{"compound": "C15 HfW₂", "space_group": "Fd-3m", "system": "Re_W, 1/16 substitution", "method": "PBEsol", "remark": "doubtful: it includes the strain energy of another functional's geometry", "substitution energy E_sub [eV]": -0.59}
{"compound": "tetragonal ZrW₂", "space_group": "I4₁/amd", "system": "neutral V_W, -2.4% biaxial (001) strain, 24-atom supercell, W-rich conditions", "method": "PBEsol", "remark": "doubtful: it includes the strain energy of another functional's geometry", "ΔEf [eV]": 4.26}
{"compound": "Na3Cu2F5", "space_group": "I4/mmm", "system": "(110) surface, 7.1 Å film", "method": "PBEsol", "γ_surf [J m-2]": 0.15}
{"compound": "germanium(II) telluride", "system": "neutral Te_Ge in a sheet, periodic cell with 36 atoms", "method": "PBEsol", "distance between the outermost atomic planes [Å]": 3.707, "average outward relaxation of the first-neighbor shell around the defect [Å]": 0.053, "maximum change in position of a host atom [Å]": 0.169}